Computed values

Task: estimate the r²SCAN+rVV10 result for a surface N atom (bonded to 2 H and 2 Si; donating 2 H bonds to N; 1.4 Å below the adsorbate-free surface's top heavy atom) beside the adsorbed product of the step N-H* + WF6 → N-WF5* + HF on (0001) face of beta-Si3N4 bearing 6.0 NH2 and 6.0 NH species per square nanometre (coverage 0.67 per nm²) (remark: the product may have lower forms).
Answer: interatomic distance between bonded N and H atoms 1.05 Å, shortest N–Si bond 1.81 Å, d_max(N–Si) 1.83 Å and shortest H···acceptor distance for H-bonds donated to N 1.79 Å